First-principles data

compound & symmetry & case & theory & remark & result \\
\hline
Zr2O & - & (010) film, about 8 Å thick & DFT (PBEsol) & - & density of states within about 0.2 eV of the Fermi energy 1.206 states/eV per atom \\
TiPdSi & #189 & - & r2SCAN meta-GGA & - & density of states within about 0.2 eV of the Fermi energy 0.518 states/eV per atom \\
LaCuIn2 & - & (001) film, about 11 Å thick (on the ordered crystal's own axes), with Al for the outermost In & DFT-LDA & - & density of states within about 0.2 eV of the Fermi energy 0.683 states/eV per atom \\
AuPd2InSn2 & P-3m1 & (10-10) surface, 7.9 Å film & HSE06 hybrid DFT & doubtful & density of states within about 0.2 eV of the Fermi energy 0.275 states/eV per atom \\
(110) Y5Ir4In surface & #123 & 9.4 Å film & r2SCAN+SOC & doubtful & density of states within about 0.2 eV of the Fermi energy 0.613 states/eV per atom \\
(10-10) ScPd4Ga2Al surface & #166 & 6.3 Å film & r2SCAN meta-GGA & - & density of states within about 0.2 eV of the Fermi energy 0.497 states/eV per atom \\
Zr3Se & - & film with its surfaces parallel to the (110) planes, about 8 Å thick, with Ti for the outermost Zr & HSE06 hybrid DFT & - & density of states within about 0.2 eV of the Fermi energy 0.445 states/eV per atom; spin polarization near the Fermi level -22.03 %; maximum spin magnetic moment on a single atom 1.508 Bohr magnetons \\
FeSi & Pm-3m & (110) surface, 9.7 Å film & r2SCAN meta-GGA & - & density of states within about 0.2 eV of the Fermi energy 0.362 states/eV per atom \\
(10-10) Y2Fe3Si surface & #194 & 8.8 Å film & DFT (PBEsol) & - & density of states within about 0.2 eV of the Fermi energy 0.996 states/eV per atom; spin polarization near the Fermi level -27.62 % \\
Ag3Al7 & #12 & - & r2SCAN-L & - & density of states within about 0.2 eV of the Fermi energy 0.321 states/eV per atom \\
LaAuIn & - & film with its surfaces parallel to the (001) planes, about 12 Å thick (on the ordered crystal's own axes), with Ca for the outermost La & HSE06 hybrid DFT & - & density of states within about 0.2 eV of the Fermi energy 0.574 states/eV per atom \\
(10-10) Sc3MnAl3Si2 surface & #189 & 17.1 Å film & HSE06 hybrid DFT & not the ground state & density of states within about 0.2 eV of the Fermi energy 0.368 states/eV per atom; spin polarization near the Fermi level -28.07 %; maximum spin magnetic moment on a single atom 3.520 Bohr magnetons \\
(10-10) Pd6Ge2S surface & #189 & 17.9 Å film & MVS & - & density of states within about 0.2 eV of the Fermi energy 0.416 states/eV per atom \\
(11-20) Zr4ZnInC2 surface & #187 & 8.3 Å film & BEEF-vdW & - & density of states within about 0.2 eV of the Fermi energy 0.749 states/eV per atom \\
(110) AuCu surface & #221 & 6.5 Å film & DFT-LDA & doubtful & density of states within about 0.2 eV of the Fermi energy 0.311 states/eV per atom \\
(110) Hf3MoRu2 surface & #123 & 9.1 Å film & optB88-vdW & - & density of states within about 0.2 eV of the Fermi energy 1.037 states/eV per atom \\
Pt3Ni2Au & #123 & - & PBEsol+SOC & - & density of states within about 0.2 eV of the Fermi energy 1.364 states/eV per atom; maximum spin magnetic moment on a single atom 0.536 Bohr magnetons; highest atom-resolved orbital moment mL in absolute value 0.087 Bohr magnetons \\
HfTi4C5 & I4/mmm & (110) surface, 6.6 Å film & optB88-vdW & - & density of states within about 0.2 eV of the Fermi energy 0.199 states/eV per atom \\
(100) LaPt2Zn4 surface & #136 & 11.3 Å film & TM & doubtful & density of states within about 0.2 eV of the Fermi energy 0.599 states/eV per atom \\
Mn3Ga & - & film with its surfaces parallel to the (10-10) planes, about 9 Å thick, with In for the outermost Ga & DFT (PBEsol) & doubtful & density of states within about 0.2 eV of the Fermi energy 1.033 states/eV per atom; spin polarization near the Fermi level -23.44 %; maximum spin magnetic moment on a single atom 2.193 Bohr magnetons \\
ScMnGe & P-62m & (10-10) surface, 16.9 Å film & DFT (PBEsol) & - & density of states within about 0.2 eV of the Fermi energy 0.663 states/eV per atom; spin polarization near the Fermi level -13.46 %; maximum spin magnetic moment on a single atom 2.776 Bohr magnetons \\
(001) Ta6W5Al surface & #71 & 6.8 Å film & r2SCAN+rVV10 & - & density of states within about 0.2 eV of the Fermi energy 0.852 states/eV per atom \\
Ag2Al & C2/c & (100) surface, 10.6 Å film & r2SCAN meta-GGA & - & density of states within about 0.2 eV of the Fermi energy 0.213 states/eV per atom \\
Ta4CN & C2/m & (010) surface, 6.2 Å film & DFT (PBEsol) & - & density of states within about 0.2 eV of the Fermi energy 0.795 states/eV per atom \\